DFT results

Compound, Space group, Method, Remark, Result
monoclinic phosphorus trioxide(1 0 2̄) surface, "P2₁/m, monoclinic", r2SCAN+rVV10, -, E_surf 0.12 J/m²
trirutile-type LiNbMoO₆(1 1 0) surface, -, "HSE06, with the vacuum from r2SCAN+rVV10", -, IP_HSE06 8.37 eV; HSE06 electron affinity 4.88 eV
Zr8Si2P9, P-3m1, "a learned potential, on a structure that the potential relaxed and DFT didn't", -, "V_MLIP (MLIP-relaxed geometry, not DFT-relaxed) 18.71 Å3/atom; ΔE_f with both energy and relaxation from an ML potential instead of DFT -1.243 eV atom⁻¹; machine-learned force field energy above the hull of competing phases (MLFF-optimised geometry, not optimised by DFT) 62 meV per atom"
InTeI, Pmn21, r2SCAN+rVV10, -, E_f -0.53 eV atom⁻¹
rhombohedral RaB₂O₄(0001) surface, "R3̄, rhombohedral", r2SCAN+rVV10, -, E_surf 0.57 J/m²
Zr4SnB2N2, R3m, r2SCAN meta-GGA, -, crystal density 7.17 g cm⁻³; cohesive energy 6.65 eV atom⁻¹; DOS(E_F) 0.22 per eV per atom
cubic potassium bismuthate(1 0 0) surface, "Pn3̄, cubic", r2SCAN meta-GGA, -, VBM depth below vacuum 3.16 eV
orthorhombic Ba₂Sr₂GeTe₂, "Fdd2, orthorhombic", HSE06 hybrid DFT, -, theoretical bandgap energy 1.28 eV
orthorhombic nitronium hexafluoroantimonate, "Cmmm, orthorhombic", r2SCAN+rVV10, -, crystal density 3.62 g cm⁻³; energy relative to competing phases -78 meV per atom; cohesive energy 3.62 eV atom⁻¹
hexagonal K₃Ta₈Te₄Se₆S₆, "P6̄m2, hexagonal", r2SCAN meta-GGA, the magnetic order is undecided, maximum atomic magnetic moment μ_max 0.18 μB; magnetization 0.00 T; magnitude of the spin polarisation P at the Fermi energy 0.00 %; energy of the lowest non-ferromagnetic order relative to the ferromagnetic state -3 meV per magnetic atom
orthorhombic ordered CdTe₀.₅S₀.₅, "Pna2₁, orthorhombic", HSE06 hybrid DFT, -, theoretical bandgap energy 1.78 eV
hexagonal Hf₇Ta₂C₆Te₃, "P6₃/mcm, hexagonal", r2SCAN meta-GGA, -, magnetic moment per atom 0.00 μB per atom